First-principles data

Calculations on a nitrogen–oxygen defect pair (NP–OP) in zinc-blende InP (charge 0, spin 1/2, about Cs symmetry, nucleus: P with 4 In at 2.55 to 2.60 Å, 4.44 Å from the atom with the most spin, mean of 2 alike) with r²SCAN on HSE06 geometries (remark: the isotropic part lacks core polarization) yield an isotropic hfcc a(³¹P) of 50.2 MHz and an axial hyperfine parameter b of phosphorus-31 (with A∥ = a + 2b) of 4.56 MHz.